Computed values

* K2Fe2VO5(PO4) [C2/m]: r2SCAN+U volume 14.8 Å³/atom
* tetragonal Mg3InN3 [P41, tetragonal]: r2SCAN density 4.21 g/cm³, energy above competing phases 21 meV/atom, cohesive energy 3.79 eV/atom